B3 ZnO, uniaxial strain ∥ [001]: +4.5% by GGA-PBEsol → min. optical phonon freq. at Γ (imag. as negative) 368.9 cm^-1, lattice thermal conductivity at 300 K, averaged over x, y and z 48.77 W/m-K, κL (⊥ c, 300 K) 47.34 W/m-K, lattice thermal conductivity in the c direction at 300 K 51.65 W/m-K, directionally averaged lattice thermal conductivity at 300 K without isotope scattering 54.24 W/m-K [expt.: unstrained ZnO (P63mc): thermal conductivity = 60 W/(m K) (ceramic, 298 K, 0.5% porosity), thermal conductivity = 54 W/(m K) (single crystal, along c, 300 K); unstrained ZnO (wurtzite, P63mc): thermal conductivity = 60 W/(m K) (in the basal plane)]
BaSe2 in C2/m by GGA-PBEsol → min. optical phonon freq. at Γ (imag. as negative) 46.41 cm^-1
tetragonal TiGeTe in P4/nmm, no. 129, at the lattice parameters of HfGeTe by GGA-PBEsol → min. optical phonon freq. at Γ (imag. as negative) 81.43 cm^-1
trigonal NaKCsAs in P3̄m1, no. 164, at the lattice parameters of CsKNaP by r²SCAN → min. optical phonon freq. at Γ (imag. as negative) 40.89 cm^-1
trigonal Cu₂BaSe₂ in P3̄m1, no. 164, at the lattice parameters of SrCu₂Se₂ by r²SCAN → min. optical phonon freq. at Γ (imag. as negative) 48.42 cm^-1
Cd3Hg3S2Se4 in P3m1 by PET-OMat-S (machine-learned potential) → min. optical phonon freq. at Γ (imag. as negative) 18.13 cm^-1, lattice thermal conductivity at 300 K, averaged over x, y and z 1.073 W/m-K, κL (⊥ c, 300 K) 1.181 W/m-K, lattice thermal conductivity in the c direction at 300 K 0.858 W/m-K, directionally averaged lattice thermal conductivity at 300 K without isotope scattering 1.080 W/m-K
orthorhombic Cd₃STe₂ in Imm2, no. 44, -2% biaxial strain parallel to (001) by PET-OMAD-S+D3(BJ) (machine-learned potential) → min. optical phonon freq. at Γ (imag. as negative) 26.83 cm^-1
rhombohedral PdSr₂Se in R3̄m, no. 166 by MACE-MPA-0 (machine-learned potential) → min. optical phonon freq. at Γ (imag. as negative) 77.81 cm^-1
trigonal Au₂Cu₂Mo in P3̄m1, no. 164, at the lattice parameters of MoPd₂Au₂ by r²SCAN → min. optical phonon freq. at Γ (imag. as negative) 20.40 cm^-1
Ba2Mg2SeS3 in Pmm2, +2% uniaxial strain along [001], other dimensions held by GGA-PBEsol → min. optical phonon freq. at Γ (imag. as negative) 46.57 cm^-1, ε∞ (isotropic average) 5.342, mean long-wavelength refractive index 2.311
monoclinic PtPdSr₂P₂ in Pc, no. 7 by GGA-PBEsol → min. optical phonon freq. at Γ (imag. as negative) 78.25 cm^-1
cubic InRh₂Ti in Fm3̄m, no. 225, at the lattice parameters of MgRh₂In by MACE-MPA-0 (machine-learned potential) → min. optical phonon freq. at Γ (imag. as negative) 139.1 cm^-1